Computed values

With r2SCAN, we obtain for the 119Sn nuclear gamma resonance (NGR) spectrum of CoSn in Pnma a Sn IS vs. CaSnO₃ or SnO₂ of 1.80 mm/s, a Sn quadrupole splitting of 0.83 mm/s, a principal component of the electric field gradient at the tin site of -9.56 ×10²¹ V/m² and an asymmetry parameter η of the Sn EFG tensor of 0.51. With r2SCAN, we obtain for the 119Sn nuclear gamma resonance (NGR) spectrum of Sr₁₂Ga₆Sn in Im-3 a Sn IS vs. CaSnO₃ or SnO₂ of 1.88 mm/s and a Sn quadrupole splitting of 0.00 mm/s. Calculations on the 119Sn Mössbauer spectrum of CaSn2S5 in Pmmn with r2SCAN+rVV10 yield a Sn IS vs. CaSnO₃ or SnO₂ of 1.36 mm/s, a Sn quadrupole splitting of 1.32 mm/s, a principal component of the electric field gradient at the tin site of -14.0 ×10²¹ V/m² and an asymmetry parameter η of the Sn EFG tensor of 0.95. Calculations on the 119Sn nuclear gamma resonance (NGR) spectrum of LiSnF₅ in C2/c with r2SCAN yield a Sn IS vs. CaSnO₃ or SnO₂ of -0.29 mm/s, a Sn quadrupole splitting of -1.48 mm/s, a principal component of the electric field gradient at the tin site of 17.9 ×10²¹ V/m² and an asymmetry parameter η of the Sn EFG tensor of 0.05. With r2SCAN+rVV10, we obtain for the 119Sn nuclear gamma resonance (NGR) spectrum of Rb₃Pu₃SnSe₈ in R-3m a Sn IS vs. CaSnO₃ or SnO₂ of 2.06 mm/s, a Sn quadrupole splitting of 0.13 mm/s, a principal component of the electric field gradient at the tin site of -1.55 ×10²¹ V/m² and an asymmetry parameter η of the Sn EFG tensor of 0.00. With r2SCAN, we obtain for the 119Sn nuclear gamma resonance (NGR) spectrum of La₂Al₂Sn in Cmcm a Sn IS vs. CaSnO₃ or SnO₂ of 1.81 mm/s, a Sn quadrupole splitting of 0.56 mm/s, a principal component of the electric field gradient at the tin site of -6.65 ×10²¹ V/m² and an asymmetry parameter η of the Sn EFG tensor of 0.22. Calculations on the 119Sn nuclear gamma resonance (NGR) spectrum of Ag₃Ga₃Sn in P6₃/mmc with r2SCAN yield a Sn IS vs. CaSnO₃ or SnO₂ of 2.38 mm/s, a Sn quadrupole splitting of 0.31 mm/s, a principal component of the electric field gradient at the tin site of -3.70 ×10²¹ V/m² and an asymmetry parameter η of the Sn EFG tensor of 0.00. With r2SCAN, we obtain for the 119Sn nuclear gamma resonance (NGR) spectrum of CaIrZnSn in Cmc2₁ a Sn IS vs. CaSnO₃ or SnO₂ of 1.72 mm/s, a Sn quadrupole splitting of -0.82 mm/s, a principal component of the electric field gradient at the tin site of 9.84 ×10²¹ V/m² and an asymmetry parameter η of the Sn EFG tensor of 0.06. Calculations on the 119Sn Mössbauer spectrum of Ca2SnMoO6 in P21/c with r2SCAN yield a Sn IS vs. CaSnO₃ or SnO₂ of 0.17 mm/s, a Sn quadrupole splitting of 0.50 mm/s, a principal component of the electric field gradient at the tin site of -5.77 ×10²¹ V/m² and an asymmetry parameter η of the Sn EFG tensor of 0.54. Calculations on the 119Sn nuclear gamma resonance (NGR) spectrum of CuAu₆Sn in C2/m with r2SCAN yield a Sn IS vs. CaSnO₃ or SnO₂ of 2.25 mm/s, a Sn quadrupole splitting of 0.88 mm/s, a principal component of the electric field gradient at the tin site of -10.5 ×10²¹ V/m² and an asymmetry parameter η of the Sn EFG tensor of 0.24. Calculations on the 119Sn nuclear gamma resonance (NGR) spectrum of BaAlSn in Pnma with r2SCAN yield a Sn IS vs. CaSnO₃ or SnO₂ of 2.00 mm/s, a Sn quadrupole splitting of -0.83 mm/s, a principal component of the electric field gradient at the tin site of 9.77 ×10²¹ V/m² and an asymmetry parameter η of the Sn EFG tensor of 0.35. Calculations on the 119Sn nuclear gamma resonance (NGR) spectrum of FePt₉Sn₂ in P4/mmm with r2SCAN yield a Sn IS vs. CaSnO₃ or SnO₂ of 1.41 mm/s, a Sn quadrupole splitting of -0.12 mm/s, a principal component of the electric field gradient at the tin site of 1.39 ×10²¹ V/m² and an asymmetry parameter η of the Sn EFG tensor of 0.01. Calculations on the 119Sn Mössbauer spectrum of Bi2MnSnO6 in R3 with r2SCAN yield a Sn IS vs. CaSnO₃ or SnO₂ of 0.28 mm/s, a Sn quadrupole splitting of -0.29 mm/s, a principal component of the electric field gradient at the tin site of 3.52 ×10²¹ V/m² and an asymmetry parameter η of the Sn EFG tensor of 0.01. Calculations on the 119Sn nuclear gamma resonance (NGR) spectrum of SnWF₆ in C2/c with r2SCAN yield a Sn IS vs. CaSnO₃ or SnO₂ of 3.98 mm/s, a Sn quadrupole splitting of 1.31 mm/s, a principal component of the electric field gradient at the tin site of -15.6 ×10²¹ V/m² and an asymmetry parameter η of the Sn EFG tensor of 0.28. Calculations on the 119Sn nuclear gamma resonance (NGR) spectrum of SnHCl₃ in P2₁/c with r2SCAN+rVV10 yield a Sn IS vs. CaSnO₃ or SnO₂ of 3.84 mm/s, a Sn quadrupole splitting of 1.10 mm/s, a principal component of the electric field gradient at the tin site of -13.2 ×10²¹ V/m² and an asymmetry parameter η of the Sn EFG tensor of 0.23. Calculations on the 119Sn Mössbauer spectrum of InSn2Se3 in Immm with r2SCAN+rVV10 yield a Sn IS vs. CaSnO₃ or SnO₂ of 3.63 mm/s, a Sn quadrupole splitting of 0.03 mm/s, a principal component of the electric field gradient at the tin site of -0.35 ×10²¹ V/m² and an asymmetry parameter η of the Sn EFG tensor of 0.19. With r2SCAN, we obtain for the 119Sn Mössbauer spectrum of Ca5Sn2As in I4/mcm a Sn IS vs. CaSnO₃ or SnO₂ of 1.85 mm/s, a Sn quadrupole splitting of -1.73 mm/s, a principal component of the electric field gradient at the tin site of 20.3 ×10²¹ V/m² and an asymmetry parameter η of the Sn EFG tensor of 0.41. Calculations on the 119Sn Mössbauer spectrum of Ba6Au5Sn in Immm with r2SCAN yield a Sn IS vs. CaSnO₃ or SnO₂ of 2.13 mm/s, a Sn quadrupole splitting of -0.63 mm/s, a principal component of the electric field gradient at the tin site of 6.72 ×10²¹ V/m² and an asymmetry parameter η of the Sn EFG tensor of 0.90. With r2SCAN+rVV10, we obtain for the 119Sn nuclear gamma resonance (NGR) spectrum of Na₃Tl₃SnI₈ in R-3m a Sn IS vs. CaSnO₃ or SnO₂ of 4.07 mm/s, a Sn quadrupole splitting of -0.02 mm/s, a principal component of the electric field gradient at the tin site of 0.25 ×10²¹ V/m² and an asymmetry parameter η of the Sn EFG tensor of 0.00. Calculations on the 119Sn Mössbauer spectrum of Rb3Tl3SnO8 in R-3m with r2SCAN yield a Sn IS vs. CaSnO₃ or SnO₂ of 0.34 mm/s, a Sn quadrupole splitting of -0.44 mm/s, a principal component of the electric field gradient at the tin site of 5.32 ×10²¹ V/m² and an asymmetry parameter η of the Sn EFG tensor of 0.00. With r2SCAN, we obtain for the 119Sn nuclear gamma resonance (NGR) spectrum of SnRuTe in P2₁/c a Sn IS vs. CaSnO₃ or SnO₂ of 2.20 mm/s, a Sn quadrupole splitting of 2.80 mm/s, a principal component of the electric field gradient at the tin site of -33.7 ×10²¹ V/m² and an asymmetry parameter η of the Sn EFG tensor of 0.14. With r2SCAN+rVV10, we obtain for the 119Sn nuclear gamma resonance (NGR) spectrum of SnAsSe₄ in C2/m a Sn IS vs. CaSnO₃ or SnO₂ of 1.37 mm/s, a Sn quadrupole splitting of -0.23 mm/s, a principal component of the electric field gradient at the tin site of 2.76 ×10²¹ V/m² and an asymmetry parameter η of the Sn EFG tensor of 0.14. Calculations on the 119Sn nuclear gamma resonance (NGR) spectrum of GdPdSn in Pnma with r2SCAN yield a Sn IS vs. CaSnO₃ or SnO₂ of 1.70 mm/s, a Sn quadrupole splitting of -0.91 mm/s, a principal component of the electric field gradient at the tin site of 11.0 ×10²¹ V/m² and an asymmetry parameter η of the Sn EFG tensor of 0.02. Calculations on the 119Sn Mössbauer spectrum of MnHfSnO6 in P42nm with r2SCAN yield a Sn IS vs. CaSnO₃ or SnO₂ of 0.09 mm/s, a Sn quadrupole splitting of 0.41 mm/s, a principal component of the electric field gradient at the tin site of 4.31 ×10²¹ V/m² and an asymmetry parameter η of the Sn EFG tensor of 0.98. Calculations on the 119Sn nuclear gamma resonance (NGR) spectrum of ScPd₆Sn in P4/mmm with r2SCAN yield a Sn IS vs. CaSnO₃ or SnO₂ of 1.69 mm/s, a Sn quadrupole splitting of -0.21 mm/s, a principal component of the electric field gradient at the tin site of 2.55 ×10²¹ V/m² and an asymmetry parameter η of the Sn EFG tensor of 0.00. Calculations on the 119Sn nuclear gamma resonance (NGR) spectrum of wurtz-kesterite Ag₂CdSnS₄ with r2SCAN+rVV10 yield a Sn IS vs. CaSnO₃ or SnO₂ of 1.39 mm/s, a Sn quadrupole splitting of 0.07 mm/s, a principal component of the electric field gradient at the tin site of -0.74 ×10²¹ V/m² and an asymmetry parameter η of the Sn EFG tensor of 0.63. With r2SCAN, we obtain for the 119Sn nuclear gamma resonance (NGR) spectrum of HfPdSn in P6₃mc a Sn IS vs. CaSnO₃ or SnO₂ of 1.47 mm/s, a Sn quadrupole splitting of -0.54 mm/s, a principal component of the electric field gradient at the tin site of 6.46 ×10²¹ V/m² and an asymmetry parameter η of the Sn EFG tensor of 0.00. Calculations on the 119Sn Mössbauer spectrum of V4ZnSnC2 in P-6m2 with r2SCAN yield a Sn IS vs. CaSnO₃ or SnO₂ of 1.92 mm/s, a Sn quadrupole splitting of 2.19 mm/s, a principal component of the electric field gradient at the tin site of -26.4 ×10²¹ V/m² and an asymmetry parameter η of the Sn EFG tensor of 0.04. Calculations on the 119Sn nuclear gamma resonance (NGR) spectrum of In₃SnS₆ in P2₁/m with r2SCAN+rVV10 yield a Sn IS vs. CaSnO₃ or SnO₂ of 2.60 mm/s, a Sn quadrupole splitting of -0.48 mm/s, a principal component of the electric field gradient at the tin site of 5.49 ×10²¹ V/m² and an asymmetry parameter η of the Sn EFG tensor of 0.58. With r2SCAN+rVV10, we obtain for the 119Sn nuclear gamma resonance (NGR) spectrum of Ca₆Sn₂NCl in Fm-3m a Sn IS vs. CaSnO₃ or SnO₂ of 1.71 mm/s and a Sn quadrupole splitting of 0.00 mm/s. Calculations on the 119Sn nuclear gamma resonance (NGR) spectrum of Ba₂Zn₄SnSi₃ in P-4m2 with r2SCAN yield a Sn IS vs. CaSnO₃ or SnO₂ of 2.17 mm/s, a Sn quadrupole splitting of 1.89 mm/s, a principal component of the electric field gradient at the tin site of -22.8 ×10²¹ V/m² and an asymmetry parameter η of the Sn EFG tensor of 0.00. With r2SCAN+rVV10, we obtain for the 119Sn nuclear gamma resonance (NGR) spectrum of In₄SnSe₇ in Pc a Sn IS vs. CaSnO₃ or SnO₂ of 3.43 mm/s, a Sn quadrupole splitting of 1.10 mm/s, a principal component of the electric field gradient at the tin site of -12.7 ×10²¹ V/m² and an asymmetry parameter η of the Sn EFG tensor of 0.50.